LDA (VWN) gives 2H-WTe2 [P6_3/mmc, No. 194] a reciprocal of the direction-averaged inverse hole effective mass of 0.479 m0. PBE+D3(BJ) gives a freestanding sheet of CdI2-type HfS2 (thickness of 3 layers) a reciprocal of the direction-averaged inverse hole effective mass of 0.278 m0. r2SCAN meta-GGA gives LiNa2N3C3O3 [Cm, No. 8] a reciprocal of the direction-averaged inverse hole effective mass of 2.467 m0. r2SCAN+rVV10 predicts that ordered In0.5Ga0.5S0.5Se0.5 [P-3m1, No. 164] has a reciprocal of the direction-averaged inverse hole effective mass of 0.281 m0. DFT (PBE) gives ordered Ba0.5Sr0.5Hf0.5Ti0.5O3 [Pmmm, No. 47] (remark: doubtful) a reciprocal of the direction-averaged inverse hole effective mass of 1.237 m0. r2SCAN+rVV10 predicts that Al12P10SbAs [Amm2, No. 38] has a reciprocal of the direction-averaged inverse hole effective mass of 0.400 m0. r2SCAN meta-GGA gives HfZrS2Se2 [Cm] a reciprocal of the direction-averaged inverse hole effective mass of 0.336 m0. DFT (PBE) gives a freestanding sheet of alpha-GeS (thickness of 2 layers) a reciprocal of the direction-averaged inverse hole effective mass of 1.485 m0. r2SCAN+D3(BJ) predicts that TiBrCl3 [P1, No. 1] (remark: doubtful) has a reciprocal of the direction-averaged inverse hole effective mass of 1.901 m0. DFT (PBEsol) predicts that Sn2HfGeO8 [Pmmm, No. 47] has a reciprocal of the direction-averaged inverse hole effective mass of 1.739 m0. r2SCAN meta-GGA predicts that Cd2HF3 [Pn-3m, No. 224] has a reciprocal of the direction-averaged inverse hole effective mass of 0.842 m0 and a maximum zone-centre vibrational frequency of the computational cell of 739.5 cm⁻¹. DFT (PBE) predicts that TiO2 [P6_222, No. 180] (remark: doubtful) has a reciprocal of the direction-averaged inverse hole effective mass of 1.723 m0. Experimentally, TiO2 (anatase, I41/amd) has a hole mass of 0.8 m_e. DFT (PBE) predicts that VNbO5 [Pmc2_1, No. 26] (remark: doubtful) has a reciprocal of the direction-averaged inverse hole effective mass of 3.693 m0. mBJ gives AlInO3 [Cm, No. 8] a reciprocal of the direction-averaged inverse hole effective mass of 3.247 m0. PBE+D3(BJ) predicts that a freestanding sheet of ZrHf2S6 [C2/m, No. 12] (number of layers: 1) has a reciprocal of the direction-averaged inverse hole effective mass of 0.254 m0. MS2 gives LiAlSiGeO6 [C2] a reciprocal of the direction-averaged inverse hole effective mass of 2.196 m0. PBE+D3(BJ) gives a freestanding sheet of ordered SnS0.75Se1.25 [Pm, No. 6] (thickness of 2 layers) a reciprocal of the direction-averaged inverse hole effective mass of 0.319 m0. SCAN predicts that a freestanding sheet of ordered Sn0.5Ge0.5Se1.5S0.5 has a reciprocal of the direction-averaged inverse hole effective mass of 0.338 m0. rVV10 predicts that a sheet of Ge4NF4Cl [Cm] (2 layers) (remark: doubtful) has a reciprocal of the direction-averaged inverse hole effective mass of 2.312 m0. DFT (PBEsol) predicts that In2ScGaAl4O12 [P1] (remark: doubtful: two programs disagree under PBEsol) has a reciprocal of the direction-averaged inverse hole effective mass of 4.620 m0. mBJ gives Ga4AlSc3S12 [R3, No. 146] a reciprocal of the direction-averaged inverse hole effective mass of 1.538 m0. DFT (PBE) predicts that ordered Mg0.2Zn0.8O [I-4, No. 82] has a reciprocal of the direction-averaged inverse hole effective mass of 0.599 m0. DFT (PBEsol) predicts that Al3GaN4 [Cm] has a reciprocal of the direction-averaged inverse hole effective mass of 0.644 m0. DFT (PBE) predicts that a freestanding sheet of ordered Sb2Se1.5S1.5 has a reciprocal of the direction-averaged inverse hole effective mass of 0.549 m0. DFT (PBEsol) gives YInAl10N12 [P-1] a reciprocal of the direction-averaged inverse hole effective mass of 0.592 m0. DFT-LDA gives a sheet of 2H-SnS2 [P-3m1] (3 layers) a reciprocal of the direction-averaged inverse hole effective mass of 1.815 m0. DFT (PBE) predicts that ordered Sn0.75Si0.25C [P-43m, No. 215] has a reciprocal of the direction-averaged inverse hole effective mass of 0.504 m0, an arithmetic mean of the Voigt and Reuss shear moduli of 100.4 GPa, a Young's modulus (Voigt–Reuss–Hill average) of 244.3 GPa, a maximum zone-centre vibrational frequency of the computational cell of 673.3 cm⁻¹, a mixing energy relative to SiC and SnC in the F-43m structure of 65.90 meV/atom and a νH of 0.217. PW91 gives ZrHfY2O7 [Imma, No. 74] (remark: doubtful) a reciprocal of the direction-averaged inverse hole effective mass of 0.804 m0. mBJ predicts that ordered HgIn0.5Ga1.5Se4 [C2, No. 5] has a reciprocal of the direction-averaged inverse hole effective mass of 0.415 m0. r2SCAN meta-GGA predicts that a sheet of HfPtS2Se2 [Pm] (2 layers) has a reciprocal of the direction-averaged inverse hole effective mass of 0.356 m0. DFT-LDA gives TaScO4 [Pc, No. 7] (remark: doubtful) a reciprocal of the direction-averaged inverse hole effective mass of 3.810 m0. r2SCAN meta-GGA predicts that BiCu2SbS4 [Pmn2_1, No. 31] has a reciprocal of the direction-averaged inverse hole effective mass of 5.110 m0 and a mixing energy relative to CuBiS2 and CuSbS2 in the Pnma structure of 1.405 meV/atom.